- trigonal K2LiIrH6 in P-3m1: r²SCAN lowest zone-center optical phonon frequency (negative if imaginary) 80.82 cm^-1